Computed values

Q: What does HSE12s give for Pt3Ag2Cu intermetallic (space group #164) (uniaxial strain ε = +2% along [11-20])?
A: The volume is 15.4 Å³ per atom.

Q: What does r2SCAN+D3(BJ) give for SbO2At (space group #63) (remark: doubtful)?
A: The N(E) within ~0.2 eV of EF is 0.308 states/eV per atom.

Q: What does r2SCAN+rVV10 give for Mg2Sc2Cu intermetallic (space group #139) (uniaxial strain ε = -0.5% along [100])?
A: The N(E) within ~0.2 eV of EF is 0.645 states/eV per atom.

Task: estimate the r2SCAN+SOC result for BAl2PAs2 (space group Immm).
Answer: volume 15.9 Å³ per atom

Task: estimate the PET-OMAD-S (machine-learned potential) result for YIrAl4Si2 (space group P4/mmm).
Answer: volume 17.5 Å³ per atom

Q: What does DFT-r2SCAN give for Pt2Pd intermetallic (space group #69)?
A: The volume is 15.1 Å³ per atom.

Q: What does DFT-PBEsol give for SbGaF6 (space group #148)?
A: The incompressibility is 14 GPa.

Q: What does DFT-HSE06 give for BaCu2Si (space group R-3m)?
A: The volume is 21.7 Å³ per atom.

Q: What does vdW-DF-cx give for 1T-NbSe2 (space group P-3m1) (+5.4% shear strain between [11-20] and [0001])?
A: The N(E) within ~0.2 eV of EF is 0.559 states/eV per atom, the average electron speed at the Fermi level is 5.011 10⁵ m/s, the E_strained − E_unstrained is 4.136 meV/atom and the shearing stress (τ) is 1.145 GPa.

Task: estimate the DFT-PBEsol result for VRuPdAu intermetallic (space group #47).
Answer: ΔHf -0.05 eV per atom

Q: What does PET-MAD-S 1.6 (machine-learned potential) give for HfMoSn intermetallic (space group #139) (remark: doubtful: the cell is unstable against strain in DFT)?
A: The incompressibility is 115 GPa.

Task: estimate the LC-ωPBE result for SnGeBi2Te5 (space group #160).
Answer: computed direct gap Eg,dir 3.450 eV

Task: estimate the DFT-PBEsol result for Ca6S5Se (space group #12).
Answer: softest optical mode frequency at q = 0 (negative if unstable) 126.2 cm⁻¹, average ε∞ 5.317 and isotropically averaged refractive index n(λ → ∞) 2.306

Task: estimate the PET-MAD-S 1.6+D3(BJ) (machine-learned potential) result for Hf2SnS6 (space group P-3m1) (at 0.5 GPa) (remark: without LO-TO splitting).
Answer: ω_max(Γ) 371 cm⁻¹

Q: What does DFT-r2SCAN give for Zr3GeO8 (space group #121) (+1% isotropic strain within the (110) plane)?
A: The E_strained − E_unstrained is 2.393 meV/atom and the average in-plane normal stress (+ tensile, − compressive) is 3.422 GPa.

Task: estimate the SCAN+rVV10 result for magnesium nickel oxide (Mg3NiO4) (space group #221) (uniaxial strain ε = +3% along [110]).
Answer: net magnetization 0.00 μB per atom